DFT results

compound	space group	case	functional	remark	result
In4Ga3As4Sb3	R3m	-	PET-OMat-S+D3(BJ) (machine-learned potential)	-	elastic modulus C44 21.05 GPa; Hill-averaged Poisson ratio 0.295; calculated Vickers hardness (empirical relation) 3.590 GPa
orthorhombic CuSbSe	Pnma, #62	-	MACE-MPA-0 (machine-learned potential)	-	Voigt–Reuss–Hill shear modulus 14.03 GPa; VRH Young's modulus 38.37 GPa; Hill-averaged Poisson ratio 0.368; polycrystalline longitudinal elastic wave velocity vl 3.436 km s⁻¹; transverse acoustic velocity vT in polycrystalline form 1.571 km s⁻¹; Debye temperature from elastic constants 178.6 K
monoclinic Al5P2As2Sb	Cm, #8	(010)-oriented surface, 6.0 Å film	HSE12s	-	E_vac − E_VBM 5.82 eV
rhombohedral yttrium scandate (YScO3)	R3, #146	neutral missing oxygen atom (v_O) (site 2 of 2), 30-atom cell, from the pure elements	r²SCAN+D3(BJ)-ATM	-	defect formation enthalpy ΔHf 7.07 eV
rhombohedral iron (Fe)	R-3m, #166	(0001)-oriented surface, 3.9 Å film	r2SCAN	-	electronic density of states near the Fermi level (within about 0.2 eV) 1.926 states/eV per atom
orthorhombic CdHg2STe2	Imm2, #44	(100)-oriented surface, 8.9 Å film	PBEsol	-	EA 4.59 eV
hexagonal dinickel germanide (Ni2Ge)	P63/mmc, #194	arsenic-on-germanium substitution (As_Ge), 1 in 12	PET-OMat-S (machine-learned potential)	-	substitution energy 0.38 eV
rhombohedral Ge13Si	R3, #146	phosphorus-on-germanium substitution (P_Ge) (site 1 of 5), 7.69% P	HSE06	-	calculated largest spacing between adjacent energy levels near the Fermi level 0.683 eV; calculated energy of the lowest unoccupied state relative to the highest occupied state 0.000 eV
cubic ordered Cr3Sn0.5Si0.5	Pm-3, #200	-	OFR2	-	electronic density of states near the Fermi level (within about 0.4 eV) 0.836 states/eV per atom
TiS2	C2/m	sheet, 1 layer	r²SCAN-L	-	EA 5.68 eV
tetragonal WCo2Pt	I-4m2, #119	(100)-oriented surface, 9.1 Å film	HSE06	-	net magnetization 0.92 μB/atom
rhombohedral Sc2ZnAl3	R-3m, #166	niobium-on-scandium substitution (Nb_Sc), 1 in 8	PET-MAD-S 1.6 (machine-learned potential)	-	substitution energy 0.74 eV
rhombohedral IrRhCoNi	R3m, #160	-	HISS	-	net magnetization 1.19 μB/atom
monoclinic Hg4Zn2Se3Te3	Pm, #6	antimony-on-tellurium substitution (Sb_Te) (next to 4 Hg), 1 in 6	r2SCAN	-	lattice parameter along the a axis 7.554 angstrom; b-axis lattice constant 4.351 angstrom; lattice constant c 10.90 angstrom; average nearest-neighbor distance at the 4-coordinate dopant site 2.717 angstrom; ΔV/V (per-atom volumes) -0.469 %
tetragonal Hf4CoBi2	I4/mcm, #140	-	HSE06	-	electronic density of states near the Fermi level (within about 0.4 eV) 0.489 states/eV per atom
monoclinic HfPtSi	P21/m, #11	(010)-oriented surface, 3.9 Å film	rev-vdW-DF2	-	vacuum work function 4.71 eV
triclinic Al3GaPAs2Sb	P1, #1	-	HSE06	-	calculated band gap 1.70 eV
Ruddlesden-Popper Ba2ZrO4	I4/mmm, #139	platinum-on-zirconium substitution (Pt_Zr), 1 in 5	r2SCAN	-	calculated largest spacing between adjacent energy levels near the Fermi level 2.964 eV; calculated energy of the lowest unoccupied state relative to the highest occupied state 2.964 eV
Mn2ZnC	P63/mmc	neutral Mn vacancy, 32-atom cell	PBEsol	-	electronic density of states near the Fermi level (within about 0.4 eV) 0.680 states/eV per atom; spin polarisation in the vicinity of the Fermi level 7.57 %; total spin magnetic moment of the cell 22.6 μ_B; highest spin magnetic moment among all atomic sites 2.084 μ_B
orthorhombic TaIr	Pmma, #51	gold-on-iridium substitution (Au_Ir) (site 1 of 2), 1 in 12	PET-OMat-S (machine-learned potential)	-	substitution energy 1.23 eV
PdNi5	P-3m1	-	PBEsol+DMFT	-	max. long-lived d moment (PM state) 0.443 μ_B; largest instantaneous d-shell moment m_inst 1.049 μ_B; ratio of the quasiparticle effective mass to the band mass 2.534
tetragonal rubidium magnesium hydride (Rb₃MgH₅)	I4/mcm	K at the Rb position (8-fold site), on 1 of 12 sublattice sites	SevenNet-l3i5 (machine-learned potential)	-	substitution energy -0.06 eV
orthorhombic La2Au	Pnma, #62	copper-on-gold substitution (Cu_Au), 1 in 8	MACE-MPA-0 (machine-learned potential)	-	substitution energy 1.36 eV
orthorhombic Ca2Zn7Cu5Ge4	Fmm2, #42	-	r2SCAN	-	calculated band gap 0.00 eV
trigonal Zr3Ti3NiSb2	P31m, #157	vanadium-on-titanium substitution, 1 in 9	r2SCAN	-	lattice parameter along the a axis 7.370 angstrom; lattice constant c 3.691 angstrom; average nearest-neighbor distance at the 2-coordinate dopant site 2.489 angstrom; ΔV/V (per-atom volumes) -0.674 %
MgHg2Zn2Te5	I-4m2	-	HSE06	-	calculated lowest direct bandgap 1.118 eV
rhombohedral PtAuAg2	R-3m, #166	(11-20)-oriented surface, 8.4 Å film	TM	doubtful	electronic density of states near the Fermi level (within about 0.2 eV) 0.601 states/eV per atom
orthorhombic V2FePt3	Cmmm, #65	-	PET-OMat-S (machine-learned potential)	not the ground state	volume 14.0 A^3/atom
trigonal GaAl2N2As	P3m1, #156	zinc-on-aluminum substitution (Zn_Al) (site 3 of 4), 1 in 16	r²SCAN+D4	doubtful	substitution energy 0.82 eV
Ti7MoCN3	Cm	neutral Mo interstitial, 36-atom cell, from the pure elements	PET-OMat-S (machine-learned potential)	-	defect formation enthalpy ΔHf 3.67 eV
hexagonal MnFeSi	P-62m, #189	(10-10)-oriented surface, 5.5 Å film	PBEsol	-	vacuum work function 4.62 eV
tetragonal ScRhPtIn	I-4m2, #119	(100)-oriented surface, 10.7 Å film	r2SCAN	-	calculated band gap 0.00 eV